Simulation summary

V_In–H complex near the a-Al₂O₃/bixbyite In₂O₃(001) interface, 3.7 Å inside the bixbyite In₂O₃ layer, measured from interface 1
functional: r2SCAN
remark: one site in one model; a metastable level in HSE06; the same calculation in HSE06 missed its lab check
+1/0 transition level above the VBM of bixbyite In₂O₃: 0.94 eV
0/-1 transition level above the VBM of bixbyite In₂O₃: 0.33 eV
-1/-2 transition level above the VBM of bixbyite In₂O₃: 0.64 eV